Within PBE0-D3(BJ)//ωB97X-D3(BJ), the splitting of a free ZnH(NiPr2) molecule into neutral Zn(NiPr2) and H fragments (remark: not checked against measurements) is found to have a D_0 of 3.38 eV.
Within ωB97M-V//ωB97X-D3(BJ), the splitting of a free VOBr2 molecule into neutral VOBr and Br fragments (remark: not checked against measurements; unsure, as CCSD(T) disagrees) is found to have a D_0 of 3.13 eV.
Within B2GP-PLYP-D3(BJ)//ωB97X-D3(BJ), Si(NH2) → Si + NH2 (gas phase) (remark: not checked against measurements) is found to have a D_0 of 4.34 eV.
La(NH2)3(g) dissociating to La(NH2)2(g) and NH2(g) was studied in CCSD(T)//ωB97X-D3(BJ) (remark: not checked against measurements), where its D_0 equals 3.99 eV.
Within ωB97M-V//ωB97X-D3(BJ), the gas-phase dissociation Cu(OtBu) → Cu + OtBu (remark: not checked against measurements) is found to have a D_0 of 2.65 eV.
the gas-phase dissociation Ga(NEtMe)3 → Ga(NEtMe)2 + NEtMe was studied in PBE0-D3(BJ)//ωB97X-D3(BJ) (remark: not checked against measurements), where its D_0 equals 2.97 eV.
Within r2SCAN-D4//ωB97X-D3(BJ), the gas-phase dissociation Ru(CO)4(CNMe) → Ru(CO)3(CNMe) + CO (CNMe: methyl isocyanide) (remark: not checked against measurements) is found to have a D_0 of 1.49 eV.
the splitting of a free WCl(NH2) molecule into neutral W(NH2) and Cl fragments was studied in PBE0-D3(BJ)//ωB97X-D3(BJ) (remark: not checked against measurements; a ground state's spin is unsure), where its D_0 equals 4.84 eV.